r2SCAN on r2SCAN+rVV10 geometries predicts that a C atom (in C3H8N; bonded to 3 H and N) of the adsorbed product of the step Hf(NEtMe)4 → Hf(NEtMe)3* + NEtMe* on clean (100)-oriented TiN surface (surface concentration Γ = 0.86 nm⁻²) (remark: the product may have lower forms) has a Bader effective charge of carbon in the ground state of 0.36 e. r2SCAN on r2SCAN+rVV10 geometries gives a C atom (bonded to H, O and 2 C) of intact adsorbed iPrOH on bare Si(100), with buckled dimers (p(2×2)) (coverage 0.85 per nm²) a Bader effective charge of carbon in the ground state of 0.34 e. r2SCAN on r2SCAN+rVV10 geometries predicts that a C atom (in C6H18N3Si; bonded to 3 H and N; C-N 1.48 Å; one of 5 alike) of reacted SiH(NMe2)3 (split into C6H18N3Si (on Ru) and H (on Ru)) on bare (0001)-oriented ruthenium surface (surface concentration Γ = 0.99 nm⁻²) (remark: other products may be lower) has a Bader effective charge of carbon in the ground state of 0.28 e, a Bader charge on core-ionised C, counting the hole's positive charge of -0.80 e, a gain in QTAIM electron population of the adsorbate due to the core hole (exaggerates the charge transfer) of 0.55 and a range (max − min) of C 1s shifts over like atoms in the initial-state approximation of 0.17 eV. r2SCAN on r2SCAN+rVV10 geometries gives a C atom (in a molecule with no bond to the surface; bonded to 3 H and N; one of 8 alike) of intact adsorbed Sn(NMe2)4 on (101)-oriented α-cristobalite SiO$_2$ with a single-silanol surface concentration of 4.9 × 10¹⁴ cm⁻² (surface concentration Γ = 0.61 nm⁻²) a Bader effective charge of carbon in the ground state of 0.28 e, a Bader charge on core-ionised C, counting the hole's positive charge of -0.77 e, a gain in QTAIM electron population of the adsorbate due to the core hole (exaggerates the charge transfer) of 0.06 and a range (max − min) of C 1s shifts over like atoms in the initial-state approximation of 0.43 eV. r2SCAN on r2SCAN+rVV10 geometries gives a C atom (bonded to 3 H and C; one of 2 alike) of intact adsorbed AlMe2(OiPr) on hydroxylated monoclinic HfO$_2$ ($\bar{1}$11) facet with 2.3 terminal OH and 2.3 μ-OH groups per nm² (surface concentration Γ = 0.76 nm⁻²) a Bader effective charge of carbon in the ground state of 0.05 e, a Bader charge on core-ionised C, counting the hole's positive charge of -1.09 e, a gain in QTAIM electron population of the adsorbate due to the core hole (exaggerates the charge transfer) of 0.11 and a range (max − min) of C 1s shifts over like atoms in the initial-state approximation of 0.08 eV. r2SCAN on r2SCAN+rVV10 geometries gives a C atom (bonded to 3 C and Ru; one of 2 alike) of intact adsorbed tricarbonyl(2,3-dimethylbutadiene)ruthenium on O-covered Mo(110) (0.50 ML, threefold sites, 2×1) (surface concentration Γ = 0.89 nm⁻²) (remark: at best metastable, as a reacted form is lower) a Bader effective charge of carbon in the ground state of -0.10 e, a Bader charge on core-ionised C, counting the hole's positive charge of -1.21 e and a gain in QTAIM electron population of the adsorbate due to the core hole (exaggerates the charge transfer) of 0.82. r2SCAN on r2SCAN+rVV10 geometries predicts that a C atom (in C2H5Ga; bonded to 3 H and C) of reacted GaEt3 (split into C2H5Ga (on Al and Ru) and 2 × C2H5 (on Ru)) on clean (110)-oriented RuAl surface (surface concentration Γ = 1.00 nm⁻²) (remark: other products may be lower; the hole is probably overscreened in this small cell; a charge-transfer final state, so the main line may lie higher) has a Bader charge on core-ionised C, counting the hole's positive charge of -1.10 e and a gain in QTAIM electron population of the adsorbate due to the core hole (exaggerates the charge transfer) of 0.78. r2SCAN on r2SCAN+rVV10 geometries predicts that a C atom (in C2H5Zn; bonded to 3 H and C) of the adsorbed product of the step O-H* + ZnEt2 → O-ZnEt* + C2H6 on amorphous InGaZnO$_4$ with 6.9 OH groups/nm² (surface concentration Γ = 0.86 nm⁻²) (remark: one small patch, and a learned potential made the glass; the surface is metastable, as it has a lower form; the product may have lower forms) has a Bader effective charge of carbon in the ground state of -0.01 e, a Bader charge on core-ionised C, counting the hole's positive charge of -1.08 e and a gain in QTAIM electron population of the adsorbate due to the core hole (exaggerates the charge transfer) of 0.12. r2SCAN on r2SCAN+rVV10 geometries predicts that a C atom (bonded to H and 2 C, and to Si of the surface) of intact adsorbed acetylacetone (enol) on bare β-Si$_3$N$_4$ (0001) surface (surface concentration Γ = 0.67 nm⁻²) (remark: the surface is metastable, as it has a lower form; at best metastable, as a reacted form is lower) has a Bader effective charge of carbon in the ground state of -0.51 e, a Bader charge on core-ionised C, counting the hole's positive charge of -1.31 e and a gain in QTAIM electron population of the adsorbate due to the core hole (exaggerates the charge transfer) of 0.36. r2SCAN on r2SCAN+rVV10 geometries gives a C atom (bonded to H and 3 F) of intact adsorbed CHF3 on am-Al$_2$O$_3$ with a surface F concentration of 7.2 at./nm² (surface concentration Γ = 0.90 nm⁻²) (remark: one small patch, and a learned potential made the glass; the surface is metastable, as it has a lower form; less sure, as electrons probably drifted into a level that the hole pulls down) a Bader charge on core-ionised C, counting the hole's positive charge of 0.87 e and a gain in QTAIM electron population of the adsorbate due to the core hole (exaggerates the charge transfer) of 0.13. r2SCAN on r2SCAN+rVV10 geometries gives a C atom (in C5O5W; bonded to O and W, and to 2 Co of the surface) of reacted W(CO)6 (split into C5O5W (on Co) and CO (on Co)) on bare (0001)-oriented cobalt surface (surface concentration Γ = 1.19 nm⁻²) (remark: other products may be lower) a Bader effective charge of carbon in the ground state of 0.49 e, a Bader charge on core-ionised C, counting the hole's positive charge of -0.19 e and a gain in QTAIM electron population of the adsorbate due to the core hole (exaggerates the charge transfer) of 1.06. r2SCAN predicts that the Vac$_{Si}$–H$_{i}$ center in 4H-SiC in P6$_3$mc, no. 186 (4H structure, charge state -3, at the silicon site coordinated by 4 carbon atoms at 1.88 to 1.89 Å) has a Bader charge on a single C atom at 1.5 Å from the defect centre of -2.23 e, a Bader charge on a single C atom at 2.2 Å from the defect centre of -2.64 e, a mean Bader charge per atom for 2 C atoms lying 2.3 Å from the defect center of -2.65 e, a mean Bader charge per atom for 3 Si atoms lying 2.7 Å from the defect center of 2.74 e, a Bader charge on a single C atom at 3.0 Å from the defect centre of -2.73 e and a mean Bader charge per atom for 5 Si atoms lying 3.1 Å from the defect center of 2.74 e.